{"formula": "elementary step cyclo[C(CHCH)CHCHCHCHCH]* + O* -> cyclo[C(CHCH)CCHCHCHCH]* + OH* on the Ru(10-15) surface", "xc": "rev-vdW-DF2", "remark": "not checked against measurements", "ΔE_rxn (species adsorbed separately) [eV]": 0.29}
{"formula": "BHN(CH3)2* → BN(CH3)2* + H* on Mo(111)", "xc": "optB88-vdW//rev-vdW-DF2", "remark": "not checked against measurements", "ΔE_rxn (species adsorbed separately) [eV]": -0.14}